Simulation summary

CrOsO6 (P4/mbm) by r2SCAN+rVV10 => density of states N(E) averaged over approximately E_F ± 0.4 eV 0.418 states/eV per atom
CsRbPtI6 (F-43m), -0.8% biaxial strain in the (111) plane by r²SCAN => V/N 41 A^3/atom